cubic BaTiO3 (Pm-3m, no. 221)
functional: GLLB-SC
calculated energy band gap: 3.64 eV
measured: band gap 3.41 eV (thermal gap from high-temperature equilibrium conductivity (above 600 C), conductivity minimum vs PO2)